Computed values

Task: estimate the r2SCAN+rVV10 result for Cs2TeI4Cl2 (I4/mmm).
Answer: effective mass of conduction electrons within the a–b plane 0.30 m₀ and m_e* along c 0.98 m₀

Task: estimate the r²SCAN result for SrOsO3 (No. 12).
Answer: maximum local spin magnetic moment μ_spin within a sphere 0.48 μ_B

Task: estimate the r2SCAN+rVV10 result for V2CSe2 (No. 164).
Answer: number of electrons in occupied 3d states per V atom 3.8, mean energy of the filled vanadium 3d states measured from the Fermi level -2.92 eV, number of electrons in occupied 2p states per C atom 3.4, mean energy of the filled carbon 2p states measured from the Fermi level -4.36 eV, number of electrons in occupied 4p states per Se atom 4.3 and mean energy of the filled selenium 4p states measured from the Fermi level -3.47 eV

Task: estimate the r2SCAN+rVV10 result for K3HfS3 (C2/m).
Answer: average atomic basin volume of potassium from Bader analysis 22.8 Å3, average atomic basin volume of hafnium from Bader analysis 19.7 Å3 and average atomic basin volume of sulfur from Bader analysis 39.8 Å3

Q: What does r²SCAN give for LaPtZn2Ge (No. 44)?
A: The average Bader charge of La is 1.58 e, the average Bader charge of Pt is -1.18 e, the average Bader charge of Zn is 0.03 e and the average Bader charge of Ge is -0.46 e.

Task: estimate the r2SCAN with spin–orbit coupling result for NaCuZrTe3 (No. 62).
Answer: SOC-induced valence-band spin splitting 0.00 meV, k-linear spin-splitting coefficient of the valence band 0.00 eV Å, conduction band spin-splitting energy 0.00 meV and spin-splitting parameter α of the conduction band 0.00 eV Å

Task: estimate the r²SCAN result for MgMn6Sn6 (No. 191).
Answer: first-neighbor distance r(Mn–Sn) 2.78 Å and first-neighbor distance r(Mg–Sn) 2.97 Å

Task: estimate the r²SCAN result for TlBeInF4 (No. 11).
Answer: m_h* along b 0.27 m₀, valence-band hole effective mass at an angle of 5° to c 1.4 m₀ and m_h at 5° to the (100) plane normal 4.8 m₀

Task: estimate the r2SCAN shifted to the HSE06 gap result for KZnSF (P63mc).
Answer: long-wavelength refractive index 1.85, electronic contribution to the dielectric constant 3.40, refractive index n (λ = 589 nm) 1.90, optical birefringence (λ → ∞) 0.209, optical birefringence at 589 nm 0.246 and V_d 22

Q: What does HSE give for MnAuTe2 (No. 11)?
A: The theoretical bandgap energy is 0.00 eV.

Task: estimate the r2SCAN+U result for CsMnO2 (No. 15).
Answer: Mn NQCC (absolute value) 99.5 MHz, highest nuclear quadrupole resonance frequency of manganese 29.5 MHz, EFG tensor eigenvalue V_zz for O -1.91 ×10²¹ V/m², EFG asymmetry (O) 0.93, O NQCC (absolute value) 1.18 MHz and highest nuclear quadrupole resonance frequency of oxygen 0.317 MHz

Q: What does r2SCAN shifted to the HSE06 gap give for BiInMoO6 (P-31c)?
A: The theoretical absorption onset relative to the band gap is 0.86 eV, the direct optical absorption onset E_onset at 10 μm⁻¹ is 2.74 eV, the direct absorption coefficient at 589 nm is 0.15 per μm and the ideal solar conversion efficiency of a 0.5 micron thick PV cell without phonon-assisted absorption is 9.1 %.

Q: What does r2SCAN+rVV10 give for Ba6Sb2NSe (P21/c)?
A: The first-neighbor distance r(Ba–N) is 2.72 Å, the first-neighbor distance r(Ba–Se) is 3.18 Å and the first-neighbor distance r(Ba–Sb) is 3.47 Å.

Q: What does r2SCAN+U give for double perovskite La2MnCrO6 (remark: elastically unstable)?
A: The stiffness coefficient c11 is 310 GPa, the stiffness coefficient c12 is 139 GPa, the stiffness coefficient c13 is 119 GPa, the stiffness coefficient c22 is 240 GPa, the stiffness coefficient c23 is 79.5 GPa and the stiffness coefficient c33 is 337 GPa.

Q: What does r²SCAN give for Ba5Mg4Ag4 (No. 87)?
A: The stiffness coefficient c11 is 34.7 GPa, the stiffness coefficient c12 is 19.4 GPa, the stiffness coefficient c13 is 20.4 GPa, the stiffness coefficient c33 is 38.7 GPa, the stiffness coefficient c44 is 10.4 GPa and the stiffness coefficient c66 is 12.2 GPa.

Q: What does r²SCAN give for Ag3Cr3TiS8 (Cm)?
A: The stiffness coefficient c46 is 8.6 GPa.